compound, symmetry, functional, result
rhombohedral Al3NiCo, "R3m, #160", EAM (force field), shear modulus (Hill average) 60.71 GPa; Young's modulus (Hill average) 156.6 GPa; elastic constant C11 256.6 GPa; elastic constant C12 110.5 GPa; elastic constant C13 58.62 GPa; elastic constant C33 180.8 GPa
SnGe, F-43m, MACE-MPA-0 (machine-learned potential), shear modulus (Hill average) 19.15 GPa; Young's modulus (Hill average) 51.18 GPa; elastic constant C11 69.72 GPa; elastic constant C12 43.30 GPa; elastic constant C44 24.56 GPa
orthorhombic lead scandium tantalate, "Amm2, #38", MACE-MPA-0 (machine-learned potential), shear modulus (Hill average) 52.03 GPa; Young's modulus (Hill average) 133.7 GPa
hexagonal Ti5HfN6, "P-6m2, #187", MACE-MPA-0 (machine-learned potential), shear modulus (Hill average) 173.0 GPa; Young's modulus (Hill average) 426.3 GPa; elastic constant C11 547.5 GPa; elastic constant C12 152.6 GPa; elastic constant C13 109.7 GPa; elastic constant C33 550.2 GPa